First-principles data

1. Mo4Ni3 [P6/mmm]: DFT (PBEsol) formation energy -0.01 eV per atom
2. CsRbMgMnF6 [Pmmm]: PBEsol+U largest on-site spin moment 4.229 μ_B
3. GaSiSn2Bi2 [Pm]: HSE06 hybrid DFT calculated VBM–CBM gap 0.00 eV
4. PtAg3 [Pm-3m], point defect Ga_Ag, 1 in 24: optB86b-vdW DOS within ~0.4 eV of EF 0.272 states/eV per atom
5. BaH4O3 [Pmc2_1]: vdW-DF calculated largest energy gap near the Fermi level 4.576 eV, calculated energy of the lowest unoccupied state relative to the highest occupied state 4.576 eV
6. tin ditelluride [P-3m1]: DFT-LDA DOS within ~0.2 eV of EF 0.552 states/eV per atom, average electron speed at the Fermi level 9.277 10⁵ m/s
7. Ba4Ag2N [P2_1/m], (010) surface plane, 11.5 Å film: r2SCAN meta-GGA (remark: doubtful: the cells may differ in a second way, such as a distortion that only some of them made, so their differences needn't come from the stated change) surface energy per unit area 0.33 J/m^2
8. Pt5Zn [P4/mmm], (110) surface plane, 9.7 Å film: r2SCAN+SOC surface energy per unit area 1.98 J/m^2
9. MoW3Os2Te8 [P1]: r2SCAN meta-GGA formation energy -0.19 eV per atom
10. HgIn4P4S [R3m], point defect Sb_S, 1 in 4: r2SCAN+D3(BJ)-ATM (remark: doubtful: the moment doesn't fit the electron count, so bands are partly filled on this k-mesh) total spin magnetic moment of the cell 0.778 μ_B, largest on-site spin moment 0.213 μ_B
11. Ni3Au3InSn5 [P3m1]: r2SCAN meta-GGA DOS within ~0.4 eV of EF 0.423 states/eV per atom
12. MnCoO4 [Imma], (110) surface, 4.0 Å film: MACE-MPA-0 (machine-learned potential) surface energy per unit area 0.82 J/m^2
13. HfSn3S2Se6 [Pm], point defect Te_S (next to 3 Sn), 1 in 8: rVV10 energy of substitution 0.67 eV
14. Nb8Pd [I4/mmm]: r2SCAN meta-GGA lattice constant a 9.733 Å, c 3.357 Å
15. gadolinium oxychloride [P4/nmm], (100) surface plane, 5.8 Å film: r2SCAN meta-GGA CBM depth below vacuum 2.02 eV
16. LiAuP2 [C2/m], (010) surface plane, 4.8 Å film: r2SCAN+SOC (remark: doubtful: it includes the strain energy of another functional's geometry) surface energy per unit area 0.46 J/m^2
17. Ga5AlP4As2 [Pm], point defect Sb_P (site 1 of 4), 1 in 8: WC (remark: doubtful: it includes the strain energy of another functional's geometry) energy of substitution 0.87 eV
18. Rb2Te5 [C2/m]: DFT (PBEsol) volume 37.8 Å³ per atom
19. In2ZrI6 [R-3]: rVV10 formation energy -1.10 eV per atom
20. LaIr4Ge6 [I-42m]: DFT (PBEsol) elastic stiffness constant C33 316.1 GPa, elastic stiffness constant C44 78.69 GPa, ν_VRH 0.321, longitudinal wave velocity of the polycrystalline aggregate 4.727 km s⁻¹, aggregate shear-wave velocity VS 2.427 km s⁻¹, Debye temperature from elastic constants 309.1 K
21. Sc8CAs3S3 [R-3m], Si substituting for As, 1 in 6: HISS DOS within ~0.4 eV of EF 0.395 states/eV per atom
22. TiPt2S2Se4 [P-3m1], neutral Ti vacancy, 36-atom cell, from the pure elements: rVV10 defect formation enthalpy ΔHf 5.88 eV
23. Ni3Si [I4/mmm], (100) surface, 7.0 Å film: HSE06 hybrid DFT DOS within ~0.2 eV of EF 0.528 states/eV per atom
24. Mn3Co [P4/mmm], (110) surface plane, 3.9 Å film: DFT (PBEsol) (remark: doubtful) calculated VBM–CBM gap 0.00 eV
25. Sr6PtBi2 [P-62m]: PET-OMat-S (machine-learned potential) volume 37.2 Å³ per atom
26. lithium peroxide [Pnma], (001) surface plane, 6.2 Å film: DFT (PBEsol) CBM depth below vacuum 2.19 eV
27. tellurium trioxide [R-3c], point defect Ca_Te, 1 in 8: optB88-vdW (remark: doubtful: it includes the strain energy of another functional's geometry) energy of substitution 1.58 eV
28. V4AuCuC2 [P-6m2], Zn substituting for Cu, 1 in 4: HSE06 hybrid DFT DOS within ~0.4 eV of EF 0.465 states/eV per atom
29. LaPdGe2Si [I4mm], (100) surface plane, 8.9 Å film: DFT (PBEsol) DOS within ~0.2 eV of EF 0.358 states/eV per atom
30. Nb2Fe [I4/mmm]: vdW-DF-C09 magnetization M 0.26 μ_B/atom
31. Rb2K2OBr2 [I4/mmm], (100) surface plane, 10.3 Å film: HSE06 hybrid DFT average nearest-neighbor distance 2.856 Å, slab thickness d between the centres of the outermost atoms 7.848 Å, separation of the closest pair of atoms 2.518 Å
32. Ba3CaTe4 [Cmmm], Sb substituting for Te (next to 5 Ba and 1 Ca), 1 in 16: r2SCAN meta-GGA energy of substitution 2.62 eV